* AlB2Ni2 (space group Cmmm): PBEsol+DMFT long-time d-shell moment in the paramagnet (maximum over sites) 0.034 Bohr magnetons, maximum instantaneous local moment of a d shell 1.013 Bohr magnetons, mass enhancement m*/m 1.110
* C10H8Br2F2Sb2Ni (space group P-1), keeping the C10H8Br2F2Sb2Pt lattice: DFT (LDA) electronic DOS in a window of about ±0.4 eV centered on the Fermi energy 0.216 states/eV per atom, largest local magnetic moment (spin contribution) 0.002 Bohr magnetons